HISS gives oxygen interstitial close to the amorphous HfO₂/amorphous In₃GaZn₂O₈ interface (interface 2, 4.3 Å into a-In₃GaZn₂O₈, bonds to 1 In + 2 O (q = +2) and to 3 In + 1 Zn (q = -2)) (remark: one site in one model; includes a wider rearrangement of the stack; not converged with the cell's size; the same calculation in HSE06 missed its lab check) a trap energy ET − EV for the 0/-2 transition, with respect to the a-In₃GaZn₂O₈ valence band of 1.79 eV.
HSE predicts that a silicon vacancy close to the Si(001)/HfSiO₄ interface (interface 1, upper Si (001) face/HfSiO₄, 1.8 Å on the Si side, 4 Si coordination at the site, EF = EV of Si, vs. Si) (remark: one site in one model; the defect moves or rebonds away from this site; includes a wider rearrangement of the stack; not checked against measurements) has a defect formation energy in charge state 0 of 2.94 eV.
transition-state theory with Eckart tunneling on r²SCAN-D4//ωB97X-D3(BJ) predicts that the gas-phase protolysis Ti(CH3)Cl3 + HN(CH3)2 → Ti(N(CH3)2)Cl3 + CH4 (remark: the same calculation in ωB97M-V missed its lab check on rates) has a log10(k∞/cm³ molecule⁻¹ s⁻¹) at 100 °C of -19.3, a log10(k∞/cm³ molecule⁻¹ s⁻¹) at 200 °C of -18.5, a log10(k∞/cm³ molecule⁻¹ s⁻¹) at 300 °C of -17.9 and a log10(k∞/cm³ molecule⁻¹ s⁻¹) at 400 °C of -17.4.
HSE gives a Cu atom occupying a Ge lattice site (Cu_Ge) in rutile germania (charge +1, spin 2, about C2v symmetry, nucleus: O with 2 Ge at 1.83 to 1.87 Å and 1 Cu at 1.90 Å, 1.9 Å from the atom with the most spin, mean of 2 alike) a smallest-magnitude principal value of the ¹⁷O hyperfine tensor of -9.00 MHz, an oxygen-17 hyperfine interaction tensor eigenvalue with the middle absolute value of -9.55 MHz, a ¹⁷O HFC principal value Aii (greatest in magnitude) of -31.4 MHz and a core-polarization contribution to the ¹⁷O isotropic hyperfine coupling constant of 5.93 MHz.
GGA-PBEsol gives CoGe₂Y (Cmcm) (remark: not checked against measurements) a square of the intraband plasma energy along the a axis of 24.2 eV², a squared Drude plasma frequency (ħω_p)² along b of 7.73 eV² and a (ħω_p,c)² of 31.2 eV².
HSE predicts that a Sc atom occupying a Zr lattice site complexed with a Sc atom occupying a Zr lattice site (Sc_Zr–Sc_Zr) in monoclinic zirconium dioxide (charge -1, spin 1/2, about C1 symmetry, nucleus: Sc with 7 O at 2.06 to 2.27 Å, part of the defect, 2.15 Å from the atom with the most spin) (remark: transition-metal guests' couplings missed their lab check; this charge is never the stable one) has a smallest-magnitude principal value of the ⁴⁵Sc hyperfine tensor of -13.2 MHz, an eigenvalue of the hyperfine matrix A(⁴⁵Sc) with the middle absolute value of -14.2 MHz, a largest-magnitude principal value of the ⁴⁵Sc hyperfine tensor of -14.5 MHz and a core contribution to the ⁴⁵Sc Fermi contact term of 1.58 MHz.
r²SCAN predicts that diffusion of the interstitial C along the coincidence interface of C54 TiSi2(001) with N-terminated wurtzite AlN(000-1) (4:9 commensurate surface cells, twist angle 0.1°, in-plane strains of 2.5% and 1.9% in AlN, axes chosen so that a < b < c) (remark: this method missed its lab check; an idealized interface) has a migration barrier along [110] of 2.05 eV, an in-plane diffusion barrier normal to [110] of 2.16 eV, a lowest-direction migration energy relative to bulk of 1.07 eV and a migration barrier in the easiest direction minus the bulk's, plus the segregation energy of -1.29 eV.
HSE predicts that an As-vacancy defect close to the HfO₂-on-GaAs(001) interface (GaAs termination: Ga) (1.8 Å into the GaAs from interface 1, the upper cation-terminated (001) face of GaAs against HfO₂, site bonded to 4 Ga) (remark: one site in one model; includes a wider rearrangement of the stack; not converged with the cell's size; this method missed its lab check) has an effective Hubbard correlation energy U of the defect at charge -1 of 0.80 eV.